Simulation summary

Within r²SCAN, Pd in bcc Mo at the Σ = 3 symmetric tilt boundary, GB plane (111), rotation axis [1$\bar{1}$0] (one solute atom per 0.69 nm²) (remark: only its sign was checked against measurements) is found to have a Rice-Wang strengthening energy per solute atom (positive = strengthening, negative = embrittling), solute in its most stable site on either fracture surface of -0.36 eV and a ΔW$_{sep}$ (solute at its lowest-energy fracture-surface site) of -0.08 J/m². The etch step (*Ge)2(*GeH)GeH + HF(g) → (*Ge)(*GeH)GeHF + *GeH (HF breaking the Ge-Ge back bond) on (2×1)-reconstructed Ge(100) surface with each dimer atom capped by a single H (1.28 nm² cell) was studied in transition-state theory on rev-vdW-DF2//r2SCAN+rVV10 (remark: r2SCAN+rVV10 missed its lab check on barriers), where its log10 reaction rate (s⁻¹ per free site, from gas, 1 Torr, 25 °C) equals -19.0, its log10 reaction rate (s⁻¹ per free site, from gas, 1 Torr, 250 °C) equals -9.5, its log10 reaction rate (s⁻¹ per free site, from gas, 1 Torr, 600 °C) equals -4.3, its log10 of the rate constant in s⁻¹ for reaction from the adsorbed state at 25 °C equals -13.0 and its log10 of the rate constant in s⁻¹ for reaction from the adsorbed state at 250 °C equals -2.3. A C atom (in CH; bonded to H, and to 3 Rh of the surface) of reacted CH2 (split into CH (on Rh) and H (on Rh)) on bare Rh(111) (coverage 1.01 per nm²) was studied in PBEsol ΔSCF on r2SCAN+rVV10 geometries (remark: not checked against measurements; other products may be lower), where its C 1s CLS relative to C coordinated to 4 H in an isolated CH$_{4}$ molecule, with the pre-adsorption surface work function added equals -1.94 eV. the gas-phase dissociative electron attachment e⁻ + GeCl3(dmae) → GeCl2(dmae)⁻ (rearranged) + Cl (dmae: 2-dimethylaminoethoxo) was studied in ωB97M-V//ωB97X-D3(BJ) (remark: not checked against measurements), where its E$_{th}$ (thermochemical, 0 K) equals 0.47 eV. Within a collision-limit estimate on r2SCAN-D4//PBE0-D3(BJ), the gas-phase reaction [Y(OSiMe3)3]2 → 2 Y(OSiMe3)3 (remark: not checked against measurements) is found to have a log10 of an upper bound on the high-pressure rate constant in s⁻¹ at 200 °C of -7.1, a log10 of an upper bound on the high-pressure rate constant in s⁻¹ at 300 °C of -1.2 and a log10 of an upper bound on the high-pressure rate constant in s⁻¹ at 400 °C of 2.9. Within RPBE//r2SCAN+rVV10, the reaction Ga(C2H5)3(g) → Ga(C2H5)2* + C2H5* (dissociative adsorption; Ga(C2H5)2 goes to the N atom and C2H5 to the Al atom) at two bonded surface atoms (bare Al and bare N) on clean AlN(10$\bar{1}$0) surface (1.23 nm² cell) (remark: not checked against measurements) is found to have an E$_{ads}$ of the unreacted molecule (negative = bound) of -0.52 eV and a ΔE$_{rxn}$ from the separated reactants to the product of -1.04 eV. Au(111) under 1.5% of biaxial tension was studied in GGA-PBEsol, where its work function φ equals 5.20 eV. The reaction H2O(g) → OH* + H* (dissociative adsorption; OH goes to the Ga atom and H to the N atom) at two bonded surface atoms (bare Ga and bare N) on clean GaN(11$\bar{2}$0) surface (1.14 nm² cell) was studied in r2SCAN+rVV10, where its zero-point correction to E$_{a}$ from the adsorbed state equals -0.13 eV, its ΔE$_{ZPE}$ of the TS with respect to the separated reactants equals -0.01 eV, its zero-point correction to E$_{ads}$ before reaction equals 0.12 eV and its ZPE contribution to the overall reaction energy, from the separated reactants to the product equals 0.10 eV. A surface Ti atom (bonded to 5 N, and to O of the adsorbate; 0.1 Å below the adsorbate-free surface's top heavy atom; one of 2 alike) beside intact adsorbed MeSO3H on bare (100) face of TiN (coverage 0.86 per nm²) was studied in RPBE ΔSCF on r2SCAN+rVV10 geometries (remark: its lab check passed, but had no case like this; at best metastable, as a reacted form is lower), where its Ti 2p3/2 CLS relative to the substrate component equals 0.04 eV. Within optB88-vdW//r2SCAN+rVV10, an inhibitor layer of aniline (bound by aniline + OH* → C6H6N* + H2O) on hydroxylated monoclinic ZrO$_{2}$ ($\bar{1}$11) surface with a bridging OH density of 4.5 nm⁻² (1.33 nm² cell) (remark: r2SCAN+rVV10 missed its lab check on layers' densities and losses) is found to have a saturation coverage, until sites run out or further molecules gain over 0.5 eV less than the first of 3.0 molecules per nm². An O atom (bonded to 1 Ga and 2 Zn; to 1 In, 1 Ga and 2 Zn without the defect; 2.90 Å from the defect) at an O vacancy holding one H (charge -1; as H on metal; the missing O was bonded to 2 In and 1 Ga; nearest metals Ga at 2.0 Å, In at 2.6 Å, In at 2.9 Å, Ga at 2.9 Å and Zn at 3.3 Å) in low-density amorphous structure of InGaZnO$_{4}$ at 5.53 grams per cubic centimetre was studied in HSE06 on r2SCAN geometries (remark: such values missed their lab check; a learned potential made the glass; metals trap two of the electrons, and in HSE06 such forms are almost never as stable as charge +1), where its ¹⁷O NMR quadrupolar coupling parameter C_Q equals -4.74 MHz. NH$_{2}$-covered Al/Sc-terminated Al$_{3}$Sc(111) (1.16 nm² cell) was studied in RPBE//rev-vdW-DF2 (remark: not checked against measurements; the surface itself rearranges; at best metastable in rev-vdW-DF2), where its adlayer formation energy per adsorbate at 13.8/nm², with gaseous NH$_{3}$ and H$_{2}$ as reference states equals 0.31 eV. Al(pentane-2,4-dionato)I2 adsorbate on IrAl(110) with mixed Al/Ir termination (acac: acetylacetonate) was studied in rev-vdW-DF2 (remark: some starts fell apart, so it may be short-lived), where its adsorption zero-point energy difference, adsorbed minus free state equals -0.02 eV, its net Bader charge of the adsorbate equals -0.74 e, its ΔΦ (after minus before adsorption) at one adsorbate per 1.79 nm² equals -0.30 eV and its highest adsorbate normal-mode frequency (harmonic approximation) equals 3039 cm⁻¹. Within RPBE//rev-vdW-DF2, SiH$_{3}$N(C(CH$_{3}$)(NCH(CH$_{3}$)$_{2}$))(CH(CH$_{3}$)$_{2}$)* → SiH$_{2}$N(C(CH$_{3}$)(NCH(CH$_{3}$)$_{2}$))(CH(CH$_{3}$)$_{2}$)* + H* on the Co/Si-terminated CoSi(100) surface (remark: not checked against measurements) is found to have a ΔE of reaction with adsorbates at infinite separation of -0.20 eV. *Nb(CH$_{3}$)$_{3}$Cl → *Nb(CH$_{3}$)$_{3}$ + *Cl on NbSi$_{2}$(10$\bar{1}$2) (Si-terminated) was studied in harmonic transition-state theory on optB88-vdW//rev-vdW-DF2 (remark: the same calculation in rev-vdW-DF2 missed its lab check on barriers; the surface itself rearranges; the barrier may be far too high, as the path may not begin at the reactant's lowest pose), where its base-10 logarithm of the per-site reverse rate constant in s⁻¹ at 300 °C and unit coverages equals 4.2. Within HISS, O vacancy in the vicinity of the a-InGa$_{3}$Zn$_{2}$O$_{8}$/a-Al$_{2}$O$_{3}$ interface (2.0 Å into the amorphous Al2O3 from interface 1) (remark: one site in one model; one charge is only metastable; includes a wider rearrangement of the stack; an unsure charge correction; a lower structure may be missing; the same calculation in HSE06 missed its lab check) is found to have a thermodynamic charge-state transition energy (+2/+1) measured from the valence band top of amorphous InGa$_{3}$Zn$_{2}$O$_{8}$ of 5.02 eV and a thermodynamic charge-state transition energy (+2/0) measured from the valence band top of amorphous InGa$_{3}$Zn$_{2}$O$_{8}$ of 3.99 eV. rocksalt ZrN was studied in GGA-PBEsol, where its unit cell dimension a equals 4.5524 angstrom. Measurements on it find a = 4.567 Å (NaCl type). the reaction Ru(tmm)(CO)3* → Ru(tmm)(CO)2* + CO* on Ru(0001) precovered with 3.1 tmm per nm² (1.59 nm² cell, tmm: trimethylenemethane) was studied in rev-vdW-DF2 (remark: this method missed its lab check on clean surfaces' barriers; getting through the layer probably has a higher barrier; it binds differently on the clean surface; the clean surface's value is doubtful), where its change in transition-state energy from the clean surface, with both energies relative to the gas equals 3.62 eV. Within PBEsol at r2SCAN's lattice, Si on Al's site in alpha-Al2O3 in R-3c (charge +1, C3 symmetry, atom: the defect's Si, with 6 O as neighbours) is found to have an Einstein wavenumber ν̃_E in the stiffest direction with the remaining atoms held fixed of 524 cm⁻¹. Within B2GP-PLYP-D3(BJ)//ωB97X-D3(BJ), the gas-phase dissociative electron attachment e⁻ + Ti(allyl)Cl3 → Ti(allyl)Cl2⁻ + Cl (remark: not checked against measurements; a ground state's spin is unsure) is found to have an E$_{th}$ (thermochemical, 0 K) of 2.18 eV. the gas-phase reaction AgCl(thf) → AgCl + THF (thf: tetrahydrofuran) was studied in a collision-limit estimate on PBE0-D3(BJ) (remark: not checked against measurements), where its log10 of an upper bound on the high-pressure rate constant in s⁻¹ at 200 °C equals 7.2, its log10 of an upper bound on the high-pressure rate constant in s⁻¹ at 300 °C equals 9.0 and its log10 of an upper bound on the high-pressure rate constant in s⁻¹ at 400 °C equals 10.2. dissociative electron attachment to gas-phase Ti(SiH$_{3}$)Cl$_{3}$ yielding Cl⁻ and Ti(SiH$_{3}$)Cl$_{2}$ was studied in PBE0-D3(BJ)//ωB97X-D3(BJ) (remark: not checked against measurements), where its E$_{th}$ (thermochemical, 0 K) equals 0.71 eV. Within LC-ωPBE-D3(BJ)/SMD//B3LYP-D4 with no outer waters, the aqueous conversion of [Y(OH)4(H2O)2]⁻ (distorted octahedral, singlet) to [Y(OH)4(H2O)]⁻ (trigonal bipyramidal, singlet) (balanced by liquid water) (remark: not checked against measurements) is found to have a standard Gibbs energy change at 25 °C of -14.5 kJ/mol. Within rev-vdW-DF2, SiCH3(ads) on NiSi(111) with Ni/Si termination (remark: this method missed its lab check) is found to have an E$_{f}$ [CH$_{4}$(g)/SiH$_{4}$(g)/H$_{2}$(g) reference] of -0.88 eV.